Computed values

As₄O₁₂Si₃ [C2]
functional: r2SCAN+rVV10
formation energy: -2.10 eV atom⁻¹

Bi₃La₃Li₆O₂₄Te₄ [I4₁32]
functional: DFT-r2SCAN
formation energy: -2.03 eV atom⁻¹

Os₇RhSi₈ [R3]
functional: DFT-r2SCAN
formation energy: -0.40 eV atom⁻¹

Bi3SbAs2 [Cm]
functional: DFT-r2SCAN
formation energy: -0.02 eV atom⁻¹

AgAuS2 [C2/m]
functional: optB86b-vdW
formation energy: -0.07 eV atom⁻¹

BaNbO₆Ta [P2/m]
functional: r2SCANh
formation energy: -3.22 eV atom⁻¹

Ca₂CuNi₂O₁₂V₃ [Iba2]
functional: r2SCAN+U
formation energy: -2.31 eV atom⁻¹

BrO₄ThV [Cmcm]
functional: r2SCAN+rVV10
formation energy: -3.04 eV atom⁻¹

Ge2Si3As [R-3m]
functional: r2SCAN+D4
formation energy: 0.00 eV atom⁻¹

GeMg₂S₄ [Imma]
functional: r2SCAN+rVV10
formation energy: -1.01 eV atom⁻¹

TaW3O12(NO2) [C2]
functional: r2SCAN+U
formation energy: -1.98 eV atom⁻¹

Fe₂RuTe₆ [P3̄1m]
functional: DFT-PBEsol
formation energy: -0.24 eV atom⁻¹

AlBiTeZn [R3m]
functional: r2SCAN+rVV10
formation energy: -0.24 eV atom⁻¹

MoO₅Zn₄ [P4₂/mmc]
functional: r2SCAN+U
formation energy: -1.63 eV atom⁻¹

C₇K₂N [P3m1]
functional: DFT-r2SCAN
formation energy: -0.14 eV atom⁻¹

CoIr₂MgSb₃TaV [Pna2₁]
functional: DFT-r2SCAN
formation energy: -0.15 eV atom⁻¹